amorphous In-Ga-Zn oxide (In:Ga:Zn = 3:1:2), O atom (bonded to 3 In; 3.99 Å from the defect) at interstitial H (charge -1; as H on metal; nearest metals In at 1.8 Å, In at 2.0 Å, In at 2.8 Å, In at 3.0 Å and In at 3.4 Å) | DFT-r2SCAN (remark: not checked against measurements; a learned potential made the glass; usually not the lowest form at this charge; includes a lasting rearrangement of the glass; without the cell's charged background, about 0.2 eV higher per unit of positive charge; with the core hole its sign may differ) | O 1s binding energy shift without final-state effects, relative to the O average in the defect-free film -0.59 eV | ΔEB(O 1s, initial state) with respect to the same site in the defect-free cell -0.18 eV
amorphous multicomponent oxide with In, Ga and Zn cations in a mole ratio of 2:1:3, O atom (bonded to 4 In; 3.76 Å from the defect) at an O vacancy holding two H (charge 0; as two H on metals; the missing O was bonded to 1 In and 2 Zn; nearest metals Zn at 2.2 Å, In at 2.2 Å, Zn at 2.4 Å, In at 2.9 Å and Zn at 3.2 Å) | DFT-r2SCAN (remark: not checked against measurements; a learned potential made the glass; with the core hole its sign may differ) | O 1s binding energy shift without final-state effects, relative to the O average in the defect-free film 0.07 eV | ΔEB(O 1s, initial state) with respect to the same site in the defect-free cell 0.03 eV
amorphous indium gallium oxide with an atomic In:Ga ratio of 1:1, O atom (bonded to 3 In and 1 Ga; 2.86 Å from the defect) at an O vacancy (charge 0; the missing O was bonded to 1 In and 2 Ga; nearest metals Ga at 1.4 Å, Ga at 1.6 Å, In at 2.6 Å, In at 3.8 Å and In at 3.9 Å) | DFT-r2SCAN (remark: not checked against measurements; a learned potential made the glass; with the core hole its sign may differ) | O 1s binding energy shift without final-state effects, relative to the O average in the defect-free film -0.11 eV | ΔEB(O 1s, initial state) with respect to the same site in the defect-free cell -0.09 eV
amorphous multicomponent oxide with In, Ga and Zn cations in a mole ratio of 3:1:1, O atom (bonded to 1 In, 1 Ga and 2 Zn; 2.91 Å from the defect) at an O vacancy holding one H (charge +1; as H on metal; the missing O was bonded to 3 In and 1 Ga; nearest metals Ga at 1.7 Å, In at 2.3 Å, In at 2.6 Å, In at 2.7 Å and In at 3.3 Å) | DFT-r2SCAN (remark: not checked against measurements; a learned potential made the glass; without the cell's charged background, about 0.2 eV higher per unit of positive charge; with the core hole its sign may differ) | O 1s binding energy shift without final-state effects, relative to the O average in the defect-free film 0.02 eV | ΔEB(O 1s, initial state) with respect to the same site in the defect-free cell 0.03 eV
amorphous form of InGaZnO4, O atom (bonded to 1 In, 1 Ga and 2 Zn; 3.90 Å from the defect) at an O vacancy (charge 0; the missing O was bonded to 2 In, 1 Ga and 1 Zn; nearest metals In at 2.0 Å, In at 2.1 Å, Ga at 2.4 Å, Zn at 2.4 Å and In at 3.2 Å) | DFT-r2SCAN (remark: not checked against measurements; a learned potential made the glass; with the core hole its sign may differ) | O 1s binding energy shift without final-state effects, relative to the O average in the defect-free film 0.12 eV | ΔEB(O 1s, initial state) with respect to the same site in the defect-free cell 0.17 eV
amorphous indium gallium oxide with an atomic In:Ga ratio of 2:1, O atom (bonded to 1 In and 2 Ga; 3.09 Å from the defect) at an O vacancy (charge 0; the missing O was bonded to 3 In and 1 Ga; nearest metals In at 1.7 Å, In at 2.0 Å, Ga at 2.2 Å, In at 2.7 Å and Ga at 3.3 Å) | DFT-r2SCAN (remark: not checked against measurements; a learned potential made the glass; includes a lasting rearrangement of the glass; with the core hole its sign may differ) | O 1s binding energy shift without final-state effects, relative to the O average in the defect-free film 0.65 eV | ΔEB(O 1s, initial state) with respect to the same site in the defect-free cell 0.44 eV
amorphous In-Ga-Zn oxide (In:Ga:Zn = 1:3:2), O atom (bonded to 4 Zn; 3.91 Å from the defect) at interstitial H (charge +1; as a hydroxyl; nearest metals Ga at 2.4 Å, Zn at 2.5 Å, Ga at 2.9 Å, In at 3.0 Å and In at 3.0 Å) | DFT-r2SCAN (remark: not checked against measurements; a learned potential made the glass; without the cell's charged background, about 0.2 eV higher per unit of positive charge; with the core hole its sign may differ) | O 1s binding energy shift without final-state effects, relative to the O average in the defect-free film -0.03 eV | ΔEB(O 1s, initial state) with respect to the same site in the defect-free cell 0.23 eV
amorphous indium zinc oxide with an atomic In:Zn ratio of 1:3, O atom (bonded to 1 In and 3 Zn; 2.87 Å from the defect) at an O vacancy (charge +2; the missing O was bonded to 4 In; nearest metals In at 2.2 Å, In at 2.5 Å, In at 2.6 Å, In at 2.6 Å and Zn at 2.9 Å) | DFT-r2SCAN (remark: not checked against measurements; a learned potential made the glass; without the cell's charged background, about 0.2 eV higher per unit of positive charge; with the core hole its sign may differ) | O 1s binding energy shift without final-state effects, relative to the O average in the defect-free film 0.43 eV | ΔEB(O 1s, initial state) with respect to the same site in the defect-free cell 0.32 eV
amorphous In-Ga oxide (In:Ga = 3:1), O atom (bonded to 4 In; 3.48 Å from the defect) at interstitial H (charge +1; as a hydroxyl; nearest metals In at 2.7 Å, In at 2.8 Å, In at 2.8 Å, Ga at 3.0 Å and In at 3.2 Å) | DFT-r2SCAN (remark: not checked against measurements; a learned potential made the glass; includes a lasting rearrangement of the glass; without the cell's charged background, about 0.2 eV higher per unit of positive charge; with the core hole its sign may differ) | O 1s binding energy shift without final-state effects, relative to the O average in the defect-free film -0.11 eV | ΔEB(O 1s, initial state) with respect to the same site in the defect-free cell -0.45 eV
amorphous multicomponent oxide with In, Ga and Zn cations in a mole ratio of 2:1:2, O atom (neighbours Zn at 1.99 Å (which has 4 O), In at 2.05 Å (4 O), In at 2.12 Å (5 O), Zn at 2.12 Å (4 O); 3.0 Å from the defect) at an O vacancy (charge 0; the missing O was bonded to 1 In, 1 Ga and 1 Zn; nearest metals Ga at 1.6 Å, Zn at 1.6 Å, In at 2.0 Å, In at 3.5 Å and Ga at 3.6 Å) | DFT-r2SCAN (remark: not checked against measurements; a learned potential made the glass; with the core hole its sign may differ) | O 1s binding energy shift without final-state effects, relative to the O average in the defect-free film -0.13 eV | ΔEB(O 1s, initial state) with respect to the same site in the defect-free cell 0.14 eV
amorphous multicomponent oxide with In, Ga and Zn cations in a mole ratio of 1:1:2, O atom (bonded to 1 In, 1 Ga and 1 Zn; 2.34 Å from the defect) at interstitial H (charge -1; as H on metal; nearest metals Ga at 1.6 Å, Zn at 1.9 Å, Zn at 2.3 Å, In at 3.0 Å and Zn at 3.2 Å) | DFT-r2SCAN (remark: not checked against measurements; a learned potential made the glass; usually not the lowest form at this charge; includes a lasting rearrangement of the glass; without the cell's charged background, about 0.2 eV higher per unit of positive charge; with the core hole its sign may differ) | O 1s binding energy shift without final-state effects, relative to the O average in the defect-free film -0.09 eV | ΔEB(O 1s, initial state) with respect to the same site in the defect-free cell -0.45 eV
amorphous In-Ga oxide (In:Ga = 1:2), O atom (neighbours Ga at 1.91 Å (which has 5 O), Ga at 1.93 Å (4 O), In at 2.21 Å (6 O), In at 2.35 Å (5 O); 2.06 Å from the defect) at an O vacancy (charge +2; the missing O was bonded to 1 In and 2 Ga; nearest metals In at 1.9 Å, Ga at 2.0 Å, Ga at 2.1 Å, In at 3.3 Å and In at 3.4 Å) | DFT-r2SCAN (remark: not checked against measurements; a learned potential made the glass; includes a lasting rearrangement of the glass; without the cell's charged background, about 0.2 eV higher per unit of positive charge; with the core hole its sign may differ) | O 1s binding energy shift without final-state effects, relative to the O average in the defect-free film 0.94 eV | ΔEB(O 1s, initial state) with respect to the same site in the defect-free cell 1.02 eV
amorphous In-Zn oxide (In:Zn = 1:1), O atom (bonded to 3 In and 1 Zn; 3.92 Å from the defect) at an O vacancy holding one H (charge -1; as H on metal; the missing O was bonded to 4 In; nearest metals In at 1.9 Å, In at 2.1 Å, In at 2.3 Å, In at 2.6 Å and Zn at 3.1 Å) | DFT-r2SCAN (remark: not checked against measurements; a learned potential made the glass; it may ionize in a larger cell; metals trap two of the electrons, and in HSE06 such forms are almost never as stable as charge +1; without the cell's charged background, about 0.2 eV higher per unit of positive charge; with the core hole its sign may differ) | O 1s binding energy shift without final-state effects, relative to the O average in the defect-free film 0.14 eV | ΔEB(O 1s, initial state) with respect to the same site in the defect-free cell -0.35 eV
amorphous multicomponent oxide with In, Ga and Zn cations in a mole ratio of 4:1:1, O atom (bonded to 3 In and 1 Ga; 2.64 Å from the defect) at an O vacancy holding one H (charge +1; as H on metal; the missing O was bonded to 2 In and 2 Ga; nearest metals Ga at 1.8 Å, Ga at 2.0 Å, In at 2.3 Å, In at 2.4 Å and Ga at 3.4 Å) | DFT-r2SCAN (remark: not checked against measurements; a learned potential made the glass; without the cell's charged background, about 0.2 eV higher per unit of positive charge; with the core hole its sign may differ) | O 1s binding energy shift without final-state effects, relative to the O average in the defect-free film 0.67 eV | ΔEB(O 1s, initial state) with respect to the same site in the defect-free cell 0.34 eV
amorphous In-Ga-Zn oxide (In:Ga:Zn = 2:2:1), O atom (bonded to 1 In, 1 Ga and 1 Zn; 3.95 Å from the defect) at interstitial H (charge -1; as H on metal; nearest metals Ga at 1.8 Å, In at 1.9 Å, Ga at 2.8 Å, In at 3.1 Å and In at 3.3 Å) | DFT-r2SCAN (remark: not checked against measurements; a learned potential made the glass; usually not the lowest form at this charge; without the cell's charged background, about 0.2 eV higher per unit of positive charge; with the core hole its sign may differ) | O 1s binding energy shift without final-state effects, relative to the O average in the defect-free film -0.58 eV | ΔEB(O 1s, initial state) with respect to the same site in the defect-free cell -0.04 eV
amorphous Ga-Zn oxide (Ga:Zn = 1:2), O atom (bonded to 1 Ga and 2 Zn; 3.15 Å from the defect) at an O vacancy holding one H (charge -1; as H on metal; the missing O was bonded to 1 Ga and 3 Zn; nearest metals Zn at 1.5 Å, Zn at 1.6 Å, Zn at 1.8 Å, Zn at 2.0 Å and Zn at 3.3 Å) | DFT-r2SCAN (remark: not checked against measurements; a learned potential made the glass; metals trap two of the electrons, and in HSE06 such forms are almost never as stable as charge +1; without the cell's charged background, about 0.2 eV higher per unit of positive charge; with the core hole its sign may differ) | O 1s binding energy shift without final-state effects, relative to the O average in the defect-free film -0.35 eV | ΔEB(O 1s, initial state) with respect to the same site in the defect-free cell 0.03 eV